a (111) superlattice of perovskite CaTiO3 and CaZrO3, 3 and 1 cation planes in turn, stress-free by DFT-LDA (remark: not checked against measurements) → formation energy relative to 0.75 perovskite CaTiO3 + 0.25 perovskite CaZrO3 54.0 meV per formula unit